Simulation summary

r²SCAN molecular dynamics run on Ge(100)-(2×1) in the aligned arrangement of OH and H, one of each per dimer, the OH all on the same side of the row, recoil ejection of GeH from the surface, T = 0 K, supercell area 1.28 nm², one trajectory following a 8.223 eV outward normal recoil of the whole GeH species, with its Ge atom 2.12 Å deeper than the topmost atom and 3 Ge–Ge bonds to the surface finished: change in GeH height from 0 to 124.71 fs = 3.51 Å, change in GeH height from 0 to 154.81 fs = 4.00 Å, change in GeH height from 0 to 187.88 fs = 4.51 Å